Calculated properties

At the PBEsol level, the (001) surface of Au6Cu5In (space group P2/m) (19.9 Å film) shows a γ_surf of 1.35 J/m^2.

According to PET-OMat-S (machine-learned potential), the (100) surface of HfTaC2 (space group P4/nmm) (6.4 Å film) has a γ_surf of 3.08 J/m^2.

According to HSE06, the (1 0 0) face of MoPd7 (space group I4/mmm, #139) (thickness t = 9.7 Å) (remark: doubtful: it includes the strain energy of another functional's geometry) has a γ_surf of 1.76 J/m^2.

According to LDA, the (010) surface of ScTiN (space group Pnma) (9.4 Å film) (remark: doubtful: it includes the strain energy of another functional's geometry) has a γ_surf of 2.29 J/m^2.

At the r2SCAN+SOC level, the (11-20) surface of KTlCl2 (space group R3m) (8.7 Å film) (remark: doubtful: it includes the strain energy of another functional's geometry) shows a γ_surf of 0.19 J/m^2.

According to HSE12+SOC, the (1 1 0) face of RbAuC2 (space group P4/mmm, #123) (thickness t = 12.6 Å) (remark: doubtful: it includes the strain energy of another functional's geometry) has a γ_surf of 0.13 J/m^2.

According to r2SCAN, the (1 0 0) face of LaRh2B2N (space group I4/mmm, #139) (thickness t = 7.7 Å) has a γ_surf of 1.99 J/m^2.

According to HSE06, the (11-20) face of Ca2LaN2 (space group R-3m, #166) (thickness t = 7.4 Å) (remark: doubtful: it includes the strain energy of another functional's geometry) has a γ_surf of 0.82 J/m^2.

According to r2SCAN+SOC, the (1 1 0) face of Ti3Ir2Pd (space group P4/mmm, #123) (thickness t = 8.1 Å) (remark: doubtful: it includes the strain energy of another functional's geometry) has a γ_surf of 2.05 J/m^2.

At the HSE06 level, the (0 0 1) face of InGa2AlS6 (space group C2/c, #15) (thickness t = 6.2 Å) shows a γ_surf of 0.30 J/m^2.

According to PBEsol, the (1 0 0) face of Zn2Cr3O8 (space group C2/m, #12) (thickness t = 4.7 Å) has a γ_surf of 0.58 J/m^2.

At the LDA (VWN) level, the (110) surface of MnCoPtAl (space group F-43m) (4.2 Å film) (remark: doubtful: it includes the strain energy of another functional's geometry) shows a γ_surf of 2.31 J/m^2.

According to MACE-MPA-0 (machine-learned potential), the (010) surface of AgCu3Au4Sn4 (space group C2/m) (6.5 Å film) has a γ_surf of 0.49 J/m^2.

At the HSE06 level, the (11-20) face of CsRbZn2P2 (space group P-3m1, #164) (thickness t = 10.2 Å) shows a γ_surf of 0.36 J/m^2.

At the BEEF-vdW level, the (1 1 0) face of Hf5In3 (space group P4/mmm, #123) (thickness t = 10.9 Å) (remark: doubtful: it includes the strain energy of another functional's geometry) shows a γ_surf of 1.55 J/m^2.

According to mBEEF, the (11-20) face of ordered Hg0.5Zn0.5S (space group R3m, #160) (thickness t = 5.9 Å) (remark: doubtful: it includes the strain energy of another functional's geometry) has a γ_surf of 0.28 J/m^2.

According to PET-OMat-S (machine-learned potential), the (11-20) surface of Zr2NiAsP (space group P63/mmc) (3.8 Å film) has a γ_surf of 1.53 J/m^2.

At the PET-OMat-S (machine-learned potential) level, the (11-20) face of Ti3CrN4 (space group R-3m, #166) (thickness t = 4.5 Å) shows a γ_surf of 2.60 J/m^2.

According to LDA, the (11-20) surface of KTe (space group P63/mmc) (5.6 Å film) (remark: doubtful: it includes the strain energy of another functional's geometry) has a γ_surf of 0.29 J/m^2.

According to PBEsol, the (0 1 0) face of Co4PdNi3 (space group C2/m, #12) (thickness t = 5.0 Å) has a γ_surf of 2.56 J/m^2.

At the PBEsol level, the (11-20) surface of MgSn4Te5 (space group R-3m) (4.4 Å film) shows a γ_surf of 0.23 J/m^2.

According to PBEsol, the (0 1 0) face of NbRh (space group P21/m, #11) (thickness t = 13.6 Å) has a γ_surf of 2.52 J/m^2.

At the LDA level, the (1 1 0) face of WRu2Ga (space group P4/mmm, #123) (thickness t = 8.4 Å) (remark: doubtful: it includes the strain energy of another functional's geometry) shows a γ_surf of 2.62 J/m^2.

According to PBEsol, the (1 1 0) face of Pt4Pd4Bi (space group I4/mmm, #139) (thickness t = 12.0 Å) has a γ_surf of 2.12 J/m^2.

According to PET-MAD-S 1.6 (machine-learned potential), the (0 1 0) face of Zn5S2SeTe2 (space group Cm, #8) (thickness t = 6.0 Å) has a γ_surf of 0.42 J/m^2.

At the HSE06 level, the (1 0 0) face of Rb4IrO4 (space group I4/m, #87) (thickness t = 4.1 Å) (remark: not the ground state) shows a γ_surf of 0.39 J/m^2.

According to OFR2, the (11-20) face of RbLiGeF6 (space group P312, #149) (thickness t = 10.4 Å) (remark: doubtful: it includes the strain energy of another functional's geometry) has a γ_surf of 0.68 J/m^2.

At the HSE06 level, the (1 1 0) face of vacancy-ordered double perovskite cesium zirconium chloride (thickness t = 14.6 Å) shows a γ_surf of 0.08 J/m^2.

According to PET-OMAD-S (machine-learned potential), the (0 0 1) face of SrZnCl4 (space group I41/a, #88) (thickness t = 10.7 Å) has a γ_surf of 0.20 J/m^2.

At the r2SCAN+rVV10 level, the (11-20) surface of Co3Cu4 (space group R3m) (5.0 Å film) (remark: doubtful: it includes the strain energy of another functional's geometry) shows a γ_surf of 2.42 J/m^2.

According to MEAM (force field), the (0 0 1) face of Mn6Co5Ni (space group Immm, #71) (thickness t = 18.0 Å) has a γ_surf of 1.48 J/m^2.

According to optB88-vdW, the (0 1 0) face of Ti2VSi2Ge (space group Cmmm, #65) (thickness t = 10.7 Å) (remark: doubtful: it includes the strain energy of another functional's geometry) has a γ_surf of 1.18 J/m^2.